Calculated properties

Crystal	Space group	System	Theory	Remark	Formation energy (EF = Eg/2) [eV]
smithsonite (ZnCO3)	R-3c, rhombohedral	Li dopant on a Zn site, at the chemical potential limit most favorable to the defect	r2SCAN with HSE06 band edges	further charges may be stable	-0.52
HgCdS2	Pna21, orthorhombic	Cd on the Hg site, at the chemical potential limit most favorable to the defect	r2SCAN+rVV10 with HSE06 band edges	-	-0.10